compound & symmetry & system & functional & remark & change in rigid work of separation per Bi atom relative to the pure crystal [eV] & σ$_{max}$ of the rigid traction–separation curve (estimated at the r²SCAN peak position) [GPa] & estimated change in peak cohesive stress (σ$_{max}$ − σ$_{max}$,pure)/σ$_{max}$,pure at the r2SCAN peak-traction opening [%] \\
\hline
cubic Cu (copper) & Fm$\bar{3}$m & brittle cleavage along a (111) sheet of Bi solutes occupying Cu lattice sites, 4.52 Bi per nm² or 1 per 4 primitive cells of the plane, neutral cell, cut between atomic planes 2.06 Å apart & r2SCAN+rVV10 on r2SCAN geometries & not checked against measurements; the guests by themselves already part the crystal & -3.20 & 7.80 & -67.6 \\